DFT results

1. Ca2Pd4AgGa3 [P-4m2]: r2SCAN meta-GGA principal EFG component Vzz at the Ca site 1.45 ×10²¹ V/m², EFG asymmetry parameter η at the Ca site 0.28, magnitude of the Ca quadrupole coupling constant 1.44 MHz, highest NQR transition frequency for Ca 0.305 MHz, principal EFG component Vzz at the Ag site 0.21 ×10²¹ V/m², EFG asymmetry parameter η at the Ag site 0.00
2. Cs4Sr3Br10 [I4/mmm]: r²SCAN+rVV10 bulk modulus B0 18 GPa
3. Sr2Pt2Ag [C2/c]: r2SCAN meta-GGA Sr 4d contribution to N(EF) in states per eV per Sr atom 0.26, Pt 5d contribution to N(EF) in states per eV per Pt atom 0.16, Ag 4d contribution to N(EF) in states per eV per Ag atom 0.044
4. CdAlSbTe [R3m]: GW (G0W0 from r²SCAN) calculated bandgap energy 2.00 eV